Within r2SCAN, the (101) surface of D022 VAl3 in I4/mmm (ending in half a plane of Al over Al and V) is found to have a vacuum work function of 4.37 eV. The (0001) surface of Sc3ZrSn2C2 in P3m1 (ending in Sc over C, Sc, Sn and Sc) was studied in r2SCAN, where its vacuum work function equals 4.03 eV. Within r2SCAN, GdCu (111) in Pm-3m (outermost layer a half-occupied layer of Cu, subsurface Gd) is found to have a vacuum work function of 2.88 eV. Within r2SCAN, CaIn (001) in I4/mmm (outermost layer 2 Ca, subsurface Ca) is found to have a vacuum work function of 2.78 eV. Within r2SCAN, Y3Ru4Ge13 (210) in Pm-3n (outermost layer Ge (out of 3 Ge), subsurface Ge) is found to have a vacuum work function of 4.31 eV. LaPt4In (110) in F-43m (outermost layer LaPt2In, subsurface 2 Pt) was studied in r2SCAN, where its vacuum work function equals 3.36 eV. Within r2SCAN, WRu6Al5 (010) in Cmmm (outermost layer Ru2Al2, subsurface WRu2Al) is found to have a vacuum work function of 4.70 eV. The (001) surface of Cu8O7 in Cm (ending in O over 4 Cu) was studied in r2SCAN, where its vacuum work function equals 4.90 eV.